a hexagonal plutonium(III) chloride(0001) slab (P6$_3$/m, #176) (10.4 Å thick film) was studied in PBEsol, where its mean nearest-neighbour (NN) spacing equals 2.733 Å, its separation of the film's two opposite outermost atomic planes equals 8.702 Å and its minimum nearest-neighbour distance equals 2.663 Å.